{"formula": "ellisite (Tl₃AsS₃)", "xc": "r2SCAN meta-GGA", "modulus of elasticity in shear [GPa]": 7, "Young's modulus E [GPa]": 19}
{"formula": "LiCa₂Mg", "sg": "Pm3̄m, #221", "xc": "r2SCAN meta-GGA", "average volume per atom [Å³ per atom]": 31.8}
{"formula": "Sr3SnH2", "sg": "Cmcm", "xc": "r²SCANh", "ΔEf [eV per atom]": -0.72}
{"formula": "CaBeSiS4", "sg": "I-4", "xc": "DFT (PBE)", "ρ_calc [g/cm3]": 2.30, "cohesive energy of the solid [eV per atom]": 4.37}
{"formula": "K₂V₂O₅", "sg": "Fdd2, #43", "xc": "r2SCAN meta-GGA", "average volume per atom [Å³ per atom]": 17.5}
{"formula": "LuFe4Ge2", "sg": "Pnnm", "xc": "r2SCAN meta-GGA", "ρ_calc [g/cm3]": 8.81, "cohesive energy of the solid [eV per atom]": 4.67, "DOS(EF) [per eV per atom]": 0.45}
{"formula": "WMo₂N₂", "sg": "I4/mmm, #139", "xc": "DFT (PBE)", "bulk modulus B [GPa]": 321}
{"formula": "FePt₂AuO₆", "sg": "Cmmm, #65", "xc": "r²SCAN+U", "calculated minimum direct band gap [eV]": 0.28}